Simulation summary

DFT-r2SCAN predicts that a Zn atom (bonded to 4 O; 3.40 Å from the defect) at an O vacancy (charge 0; the missing O was bonded to 2 In and 1 Ga; nearest metals In at 1.5 Å, In at 2.0 Å, Ga at 2.1 Å, Ga at 3.2 Å and Zn at 3.4 Å) in amorphous mixed oxide of indium, gallium and zinc in the atomic proportions 2:1:2 (remark: such values missed their lab check; a learned potential made the glass) has a quadrupole coupling C_Q of ⁶⁷Zn of 9.2 MHz and a field-gradient asymmetry η of 0.73.